According to r²SCAN+rVV10, FH5K3Sc (P1) has a formation energy of -0.92 eV per atom.
At the r²SCAN+rVV10 level, Mg2ZnSn5O8 (Pmm2) shows a formation energy of -1.64 eV per atom.
At the PET-OMat-S (machine-learned potential) level, MnCd6 (Cmcm) shows a formation energy of 0.08 eV per atom.
At the r2SCAN level, MgCdS2 (magnesium cadmium sulfide) (Cm) shows a formation energy of -1.22 eV per atom.
According to MS0, Cd3Zn3Se5Te (Cm) (remark: doubtful: it includes the strain energy of another functional's geometry) has a formation energy of -0.60 eV per atom.
At the LDA level, the Sc-Ir-Ga compound ScIr2Ga4 (R-3m) (remark: doubtful: it includes the strain energy of another functional's geometry) shows a formation energy of -0.64 eV per atom.
At the r²SCAN+SOC level, a sheet of Hf-Ti-Bi compound Hf3TiBi4 (Pmmn) (1-layer) (remark: doubtful: it includes the strain energy of another functional's geometry) shows a formation energy of -0.18 eV per atom.
At the r²SCAN+rVV10 level, the Co-Pd-Ni compound Co2PdNi4 (R-3m) (remark: doubtful: it includes the strain energy of another functional's geometry) shows a formation energy of 0.07 eV per atom.
At the PBEsol level, CsRbK4Br6 (C2/m) shows a formation energy of -1.87 eV per atom.
At the r2SCAN level, Ca3N2 (calcium nitride) (R-3c) shows a formation energy of -0.94 eV per atom. When Ca3N2 (Ia-3) is measured, the formation enthalpy is -439.6 kJ/mol, or -0.9112 eV/atom (298 K).
According to PBEsol, the Nb-Mo-Ru compound Nb3MoRu2 (P4/mmm) has a formation energy of -0.20 eV per atom.
According to PET-MAD-S 1.6 (machine-learned potential), C40 TiSi2 (P6222) has a formation energy of -0.51 eV per atom. Measurements on TiSi2 (Fddd) find a formation enthalpy of -42.9 kcal/mol (298 K).
According to HSE06, Zr5TiGa2C2 (Amm2) has a formation energy of -0.78 eV per atom.
At the r²SCAN+SOC level, Mo2Ga2C (molybdenum gallium carbide) (P63/mmc) shows a formation energy of -0.17 eV per atom.
According to PBEsol, Hf3Ti2TaN6 (hafnium titanium tantalum nitride) (C2/m) has a formation energy of -1.75 eV per atom.
At the optPBE-vdW level, SrAgVTe3 (strontium silver vanadium telluride) (P21/m) (remark: doubtful: it includes the strain energy of another functional's geometry) shows a formation energy of -0.66 eV per atom.